Simulation summary

formula, space group, system, theory, remark, result, experiment
Ba4MgZr5O15, "Cmmm, orthorhombic", -, DFT-PBE, doubtful, mh* (harmonic average over directions) 2.060 m0, -
In4SiGe3O14, R-3m, -3% uniaxial strain along [1-100], DFT-r2SCAN, doubtful, mh* (harmonic average over directions) 1.535 m0, -
ordered In0.5Al0.5As, "P3m1, trigonal", uniaxial strain ε = +2.4% along [0001], DFT-PBEsol, doubtful: the gap is so narrow that the bands may be inverted, mh* (harmonic average over directions) 0.081 m0, -
SrO, Fm-3m, on the lattice of BaO, PBE+D3, -, mh* (harmonic average over directions) 0.867 m0; G_VRH 25.90 GPa; VRH Young's modulus 58.44 GPa; single-crystal elastic constant C11 38.54 GPa; single-crystal elastic constant C12 20.04 GPa, "unstrained SrO (cubic, Fm-3m): shear modulus 59 GPa (polycrystal, 293 K), Young's modulus 143 GPa (polycrystal, 293 K, isotropic average from single-crystal data)"
GaIn6P7, "R3m, rhombohedral", -2.4% isotropic strain within the (0001) plane, DFT-r2SCAN, -, mh* (harmonic average over directions) 0.205 m0, -
MgZnH2F2, Cmmm, -, DFT-PBEsol, -, mh* (harmonic average over directions) 0.720 m0, -
PbSiO3, "Pm-3m, cubic", -0.8% isotropic strain within the (111) plane, DFT-PBE, -, mh* (harmonic average over directions) 0.490 m0; strain energy 2.432 meV per atom; mean in-plane stress σ∥ (positive = tensile) -4.247 GPa, -
H12CuSiN2O6, P-1, -, r²SCAN+D3(BJ), -, mh* (harmonic average over directions) 1.896 m0; maximum site-projected spin moment 0.641 μB, -
ordered PbHf0.5Zr0.5O3, "I4mm, tetragonal", -, DFT (LDA), -, mh* (harmonic average over directions) 0.556 m0, -
ScGaO3, "P6_3/mmc, hexagonal", +2% isotropic strain within the (0001) plane, DFT-PBE, -, mh* (harmonic average over directions) 1.060 m0; strain energy 8.529 meV per atom; mean in-plane stress σ∥ (positive = tensile) 5.821 GPa, -
Sn2Ge3SiN8, C2, -, DFT-PBE, doubtful, mh* (harmonic average over directions) 1.622 m0, -
MgGeO3, "Cm, monoclinic", uniaxial strain ε = +0.5% along [100], DFT-PBEsol, doubtful: the gap is so narrow that the bands may be inverted, mh* (harmonic average over directions) 3.827 m0, -
Ga4Te2SeS, P3m1, -, PBE+D3(BJ), -, mh* (harmonic average over directions) 0.288 m0, -
Cu2CdSiSe4, "I-4, tetragonal", +2.4% isotropic strain within the (001) plane, RPBE, -, mh* (harmonic average over directions) 0.297 m0, -
Al2O3, "Pna2_1, orthorhombic", -, DFT-PBEsol, doubtful, mh* (harmonic average over directions) 4.573 m0, -
ordered AlSe0.75S0.25, "P3m1, trigonal", -, PBEsol+D3, -, mh* (harmonic average over directions) 0.493 m0, -